crystal  system  theory  remark  result
Hf0.5Zr0.5O2 in the tetragonal P42/nmc structure with Sc replacing 6.25% of the cations, charge-balanced by vacancies on 1.56% of the O sites  clamped to the polar phase's (001) plane at -1% biaxial strain, in its own lowest orientation, one quasi-random Hf15Zr15Sc2O63 cell  HSE06 on r²SCAN+rVV10 geometries  not checked against measurements  theoretical band gap (counting any defect levels) 5.63 eV
layered hexagonal (held flat) AlN with Er on 41.7% of the cation sites  stress-free, one quasi-random Al28Er20N48 cell  HSE06 on r²SCAN+rVV10 geometries  this method missed its lab check; 4f levels left out  theoretical band gap (counting any defect levels) 2.38 eV
3-layer stack of WSi2N4 in AbBcBbA CaAbAaC AcCbCcA stacking  sites lettered from the bottom, anions in capitals  HSE06 on r²SCAN+rVV10 geometries  not checked against measurements  theoretical band gap 2.55 eV
(Al, Nb) co-doped Ruddlesden-Popper Sr3Ti2O7 (1 Al and 1 Nb on Ti sites per 2 formula units)  lowest arrangement found, stress-free, space group Amm2  r²SCAN+rVV10  not checked against measurements  theoretical band gap 2.31 eV
8-formula-unit anatase TiO2 cell containing 1 substitutional Al_Ti and 1 interstitial H_i  lowest arrangement found, stress-free, space group P1  HSE06 on r²SCAN+rVV10 geometries  not checked against measurements  theoretical band gap 3.67 eV
ZrO2 (Pca2₁) doped with Ce at 18.8% of the cation sublattice  stress-free, one quasi-random Zr26Ce6O64 cell  HSE06 on r²SCAN+rVV10 geometries  not checked against measurements  theoretical band gap (counting any defect levels) 3.79 eV
tetragonal (P42/nmc) Hf0.5Zr0.5O2 with Ca on 3.12% of the cation sites and compensating vacancies on 1.56% of the O sites  stress-free, one quasi-random Zr16Hf15CaO63 cell  r²SCAN+rVV10  not checked against measurements  theoretical band gap (counting any defect levels) 4.49 eV
monolayer In2S3 in the α-In2Se3 structure  at +2% biaxial strain, relaxed from a polar start, fourfold metal below and sixfold above  r²SCAN+rVV10  not checked against measurements  theoretical band gap 1.52 eV
GaN in the NaCl (B1) structure containing 8.33% antimony on the metal sites  stress-free, one quasi-random Ga44Sb4N48 cell  DFT (PBEsol)  the same calculation in HSE06 missed its lab check; a structure has almost no gap, so the k-mesh may be too coarse  theoretical band gap (counting any defect levels) 0.00 eV
monoclinic (P21/c) ZrO2 with Si on 3.12% of the cation sites and uncompensated vacancies on 3.12% of the O sites  stress-free, one quasi-random Zr31SiO62 cell  HSE06 on r²SCAN+rVV10 geometries  not checked against measurements  theoretical band gap (counting any defect levels) 1.49 eV
4-layer-thick WS2 sheet with the atomic-plane sequence AbA BaB AcA CaC  sites lettered from the bottom, anions in capitals  HSE06 on r²SCAN+rVV10 geometries  not checked against measurements  theoretical band gap 1.73 eV
m-HfO2 (space group P21/c) with substitutional Al at 6.25% and Si at 3.12% of cation sites plus charge-compensating vacancies at 1.56% of O sites  stress-free, one quasi-random Hf29Al2SiO63 cell  HSE06 hybrid DFT  not checked against measurements  theoretical band gap (counting any defect levels) 5.77 eV
monoclinic (P21/c) Hf0.5Zr0.5O2 with V on 6.25% of the cation sites and N on 3.12% of the anion sites  stress-free, one quasi-random Hf15Zr15V2O62N2 cell  HSE06 on r²SCAN+rVV10 geometries  not checked against measurements  theoretical band gap (counting any defect levels) 3.91 eV
(Be, O)-codoped zb-AlN (Be on 2.08% of cation sites, O on 2.08% of anion sites)  stress-free, one quasi-random Al47BeN47O cell  HSE06 on r²SCAN+rVV10 geometries  this method missed its lab check  theoretical band gap (counting any defect levels) 4.46 eV
monoclinic (P21/c) Hf0.5Zr0.5O2 with Gd on 3.12% of the cation sites, Ga on 3.12% of the cation sites and compensating vacancies on 1.56% of the O sites  stress-free, one quasi-random Hf15Zr15GdGaO63 cell  HSE06 hybrid DFT  not checked against measurements; 4f levels left out  theoretical band gap (counting any defect levels) 5.32 eV
Ce-doped t-Hf0.5Zr0.5O2 (P42/nmc, 3.12% Ce on cation sites)  stress-free, one quasi-random Zr16Hf15CeO64 cell  HSE06 on r²SCAN+rVV10 geometries  not checked against measurements  theoretical band gap (counting any defect levels) 4.35 eV